Relaxed structures from a DFT study of the reaction Si2H6* → SiH3SiH2* + H* on Ru/Si-terminated CsCl-type RuSi(110) precovered with 6.2 CO per nm²

They can include metastable forms and reference structures, such as a clean host or a free molecule. Learned potentials proposed many of the starting structures, and made any amorphous part.

A slab (C6O6Ru32Si32), relaxed in rev-vdW-DF2 with the first 32 atoms held:
76
Lattice="10.1525 0 0 -3.3842 9.5719 0 0 0 25" pbc="T T F"
Ru 0.846 1.196 6
Si 3.384 1.196 6
Ru 5.922 1.196 6
Si 8.46 1.196 6
Si 0 3.59 6
Ru 2.538 3.59 6
Si 5.076 3.59 6
Ru 7.614 3.59 6
Ru -0.846 5.982 6
Si 1.692 5.982 6
Ru 4.23 5.982 6
Si 6.768 5.982 6
Si -1.692 8.375 6
Ru 0.846 8.375 6
Si 3.384 8.375 6
Ru 5.922 8.375 6
Si 0 0 8.072
Ru 2.538 0 8.072
Si 5.076 0 8.072
Ru 7.614 0 8.072
Ru -0.846 2.393 8.072
Si 1.692 2.393 8.072
Ru 4.23 2.393 8.072
Si 6.768 2.393 8.072
Si -1.692 4.786 8.072
Ru 0.846 4.786 8.072
Si 3.384 4.786 8.072
Ru 5.922 4.786 8.072
Ru -2.538 7.179 8.072
Si 0 7.179 8.072
Ru 2.538 7.179 8.072
Si 5.076 7.179 8.072
Si 3.406 1.216 10.146
Ru 5.988 1.15 10.141
Si 0.011 3.616 10.146
Ru 2.538 3.589 10.076
Si 5.066 3.562 10.146
Ru -0.911 6.029 10.141
Si 1.671 5.963 10.146
Ru 0.849 1.202 10.171
Si 8.47 1.198 10.16
Ru 7.614 3.59 10.175
Ru 4.226 5.978 10.171
Si 6.76 5.981 10.16
Si -1.693 8.384 10.16
Ru 0.846 8.376 10.175
Si 3.386 8.366 10.16
Ru 5.922 8.375 10.178
Ru 4.239 2.386 12.083
Ru 0.839 4.791 12.083
Si 0.01 0.016 12.203
Si 5.089 0.018 12.226
Si 1.726 2.44 12.21
Si 6.756 2.375 12.226
Si 3.351 4.738 12.211
Si -1.678 4.805 12.228
Si -0.013 7.159 12.228
Si 5.065 7.164 12.203
Ru 2.553 0.022 12.326
Ru -0.833 2.417 12.327
Ru 5.907 4.764 12.326
Ru 2.52 7.159 12.327
Ru 7.6 7.189 12.34
Ru 4.247 9.56 12.341
C 2.652 0.186 14.212
C -0.699 2.555 14.212
C 5.785 4.616 14.212
C 2.435 6.986 14.212
C 7.554 7.221 14.241
C 4.274 9.541 14.242
O 2.73 0.299 15.358
O -0.607 2.659 15.358
O 5.704 4.505 15.358
O 2.367 6.865 15.358
O 7.522 7.244 15.394
O 4.292 9.528 15.395
